α-cristobalite SiO₂(101) slab with 4.9 single Si–OH groups per square nanometer of surface, reaction O-H* + Sn(OMe)4 → O-Sn(OMe)3* + MeOH (first ligand exchange), slab area 1.63 nm² per cell
functional: r²SCAN+rVV10
remark: not checked against measurements
pre-reaction adsorption energy (negative = energetically favorable): -1.75 eV
energy of reaction ΔE_r (reactants and products both separated): -0.99 eV
energy of the separated products relative to the separated reactants for the best site identified: -1.22 eV
energy of reaction with all products still adsorbed, relative to the isolated reactants: -1.84 eV
desorption energy E_des of the gaseous product: 0.85 eV